Compound & Space group & System & Functional & Remark & Result \\
\hline
polar orthorhombic (Pca21) Hf0.5Zr0.5O2 with uncompensated vacancies on 1.56% of the O sites & - & (001) film at 0% biaxial strain, one quasi-random Hf16Zr16O63 cell & r2SCAN & not checked against measurements & lattice constant a 5.264 Å; b-axis lattice parameter 5.052 Å; c-axis lattice parameter 5.070 Å \\
cobalt & No. 194 & free-standing (11$\bar{2}$0) nanofilm (thickness 0.74 nm), 6-monolayer film, J ∥ [0001], 300 K & r²SCAN on rescaled PBEsol geometries & not checked against measurements & ballistic conductance per unit width for a Fermi level shift of -0.2 eV 8.93 G₀/nm; ballistic conductance per unit width for a Fermi level shift of -0.1 eV 9.99 G₀/nm; ballistic conductance per unit width for a Fermi level shift of +0.1 eV 10.7 G₀/nm; ballistic conductance per unit width for a Fermi level shift of +0.2 eV 10.7 G₀/nm \\
adsorbate-free Cu(111) & - & C atom (in C5CrO5; bonded to O and Cr, and to Cu of the surface; one of 4 alike) of reacted Cr(CO)6 (split into C5CrO5 (on Cu) and CO (on Cu)), 1.14 nm⁻² coverage & r²SCAN ΔSCF on r²SCAN+rVV10 geometries & not checked against measurements; other products may be lower & XPS chemical shift of C 1s vs. C bonded to O and Cr in the free Cr(CO)$_{6}$ molecule, corrected by adding the adsorbate-free surface's work function -2.72 eV; initial-state part of the C 1s shift (relative to C bonded to O and Cr in gaseous Cr(CO)6, after adding the adsorbate-free surface's work function) -0.08 eV; final-state (screening) part of the C 1s shift (relative to C bonded to O and Cr in gaseous Cr(CO)6, after adding the adsorbate-free surface's work function) -2.64 eV \\
gas-phase dissociation HfEtCl⁺ (rearranged) → HfCl⁺ + C2H5 & - & - & ωB97M-V//ωB97X-D3(BJ) & not checked against measurements; spin-contaminated & 0 K dissociation energy 3.22 eV \\
amorphous mixed oxide of indium, gallium and zinc in the atomic proportions 10:1:1 & - & In atom (bonded to 6 O at 2.15 to 2.26 Å), defect-free quenched configuration #1 & r²SCAN with semicore states & such values missed their lab check, which had only other elements; a learned potential made the glass; the sign means little, as η is near 1 & ¹¹⁵In nuclear quadrupole coupling constant (C_Q) -138 MHz \\
Si-Sn co-doped m-HfO$_{2}$ (P21/c), 3.12 cat% Si and 3.12 cat% Sn & - & relaxed lattice parameters and positions (zero stress), one Hf$_{30}$SiSnO$_{64}$ SQS, no configurational averaging & r2SCAN & not checked against measurements & shortest axis of the pseudocubic unit cell 5.106 Å; middle pseudocubic lattice parameter 5.139 Å; longest cell edge in the pseudocubic setting 5.329 Å \\
zincblende zinc sulfide & No. 216 & substitutional As impurity at the S site & DD-RSH-CAM & this method missed its lab check & highest stable charge state 2 e; lowest stable charge state q -1 e \\
T-phase (P42/nmc) ZrO$_{2}$ (001) film with 6 layers of metal ions and vacuum on both sides & - & orientation given for a 3.6 × 3.6 × 5.2 Å bulk cell, each surface carrying 2 adsorbed HCl per 26 Å² & r²SCAN+rVV10 & not checked against measurements; sensitive to the arrangement of H; the k-mesh can miss a band edge & electron affinity (EA) based on the bulk conduction band edge, averaged over the top and bottom surfaces 4.64 eV \\
ScAu$_{2}$ & No. 139 & DFT-r2SCAN optimised crystal structure & LAK + Boltzmann transport with a constant relaxation time & the same calculation in r2SCAN missed its lab check on Hall coefficients for a constant mean free path; the mean Hall coefficient's sign depends on the scattering that is assumed & ordinary Hall coefficient R$_{0}$ at 295 K in a weak field parallel to a (negative for electron-like carriers) -3.46 ×10⁻¹⁰ m³/C; low-field ordinary Hall coefficient R$_{H}$ at 295 K for B ∥ c 1.52 ×10⁻¹⁰ m³/C; ordinary ⟨R$_{H}$⟩ (295 K, B → 0, orientation average) -1.80 ×10⁻¹⁰ m³/C \\
Si(111), with one H on each top Si atom & - & etch step (*Si)3SiH + I(g) → (*Si)3Si• + HI(g) (I• taking H), 1.15 nm² cell & HSE06-D3(BJ)//r²SCAN+rVV10 & its k-points omit Γ, so the gap may be too wide; the saddle may be that of another motion & computed E$_{g}$ of the thin slab at the TS, surface states included 1.47 eV \\
beta-silicon nitride & No. 176 & substitutional B impurity at the Si site complexed with a Si-on-N antisite, charge +2, C1 symmetry, atom: the defect's B, with 3 N and 1 Si as neighbours & r2SCAN & - & on-site IFC along the stiffest principal axis (rest of the lattice fixed) 43.4 eV/Å²; middle eigenvalue of the on-site force-constant matrix with all other atoms held fixed 27.7 eV/Å²; lowest eigenvalue of the single-atom Hessian (all other atoms frozen) 13.8 eV/Å² \\
amorphous mixed oxide of indium, gallium and zinc in the atomic proportions 1:1:4 & - & Zn atom (bonded to 4 O; 3.37 Å from the defect) at interstitial H (charge -1; as H on metal; nearest metals Zn at 1.6 Å, Zn at 2.0 Å, Zn at 2.5 Å, Zn at 2.7 Å and Zn at 3.1 Å) & r2SCAN & such values missed their lab check; a learned potential made the glass; usually not the lowest form at this charge & nuclear quadrupole coupling constant C_Q of ⁶⁷Zn 12.4 MHz; η (EFG) 0.63 \\
amorphous InGaZnO$_{4}$ generated with a cooling rate of 3 K/ps & - & 12 O atoms (those within 4 Å of the defect) at an O vacancy (charge 0; the missing O was bonded to 1 In and 2 Ga; nearest metals Ga at 1.7 Å, In at 1.9 Å, Ga at 2.4 Å, In at 3.3 Å and Ga at 3.4 Å) & r2SCAN & not checked against measurements; a learned potential made the glass & mean O 1s binding energy shift in the initial-state approximation, relative to the same atoms without the defect 0.00 eV \\
7 at.% F-doped silica glass (SiOF) modeled as Si$_{36}$F$_{8}$O$_{68}$ & - & reaction Si-F + HF → Si-F + HF of one molecule with one Si-F bond, minimum over the sampled bonds of this type & PBE0-D3(BJ) on r²SCAN+rVV10 geometries & the same calculation in r2SCAN+rVV10 missed its lab check on reaction energies; the glass is a bond-switching model; an exchange, so it measures only a rearrangement of the glass & net reaction energy (zero at infinitely separated molecule and glass, byproduct evolved as free gas, exothermic negative) 0.00 eV \\
InP(110) slab with 0.7 HCl per nm² adsorbed on its originally bare surface & - & 1.47 nm² slab cell & r²SCAN+rVV10 & this method missed its lab check on level shifts & ΔE$_{vac}$ vs. the unmodified surface (referenced to the potential deep in the slab) 0.29 eV \\
α-cristobalite SiO$_{2}$(101) surface with a single-silanol density of 4.9 nm⁻² & - & reaction O-SiH2(NHtBu)* → O-SiH2(NH2)* + Me2C=CH2 (alkene elimination; following O-H* + SiH2(NHtBu)2 → O-SiH2(NHtBu)* + tBuNH2; the grafted Si is bonded to one O of the surface), in-plane supercell area 1.63 nm² & transition-state theory on r²SCAN+rVV10 & not checked against measurements & log10 of the rate constant in s⁻¹ at 100 °C -10.4; log10 of the rate constant in s⁻¹ at 200 °C -5.4; log10 of the rate constant in s⁻¹ at 300 °C -2.2; log10 of the rate constant in s⁻¹ at 400 °C 0.1 \\